Calculated properties

Calculations on rhombohedral double perovskite BiBa₂SbO₆ with SevenNet-0 (machine-learned potential) yield an energy of mixing from BaBiO3 and BaSbO3 in the R-3 structure of -124.2 meV/atom.